First-principles data

KMgP [P4/nmm, tetragonal], -1.5% biaxial strain in the (110) plane by PBEsol => static εr 10.9
HfVTiN3 [P3m1, trigonal], on the lattice of HfZrTiN3 by PBE => D(E) averaged from about 0.2 eV below to about 0.2 eV above EF 0.556 states/eV per atom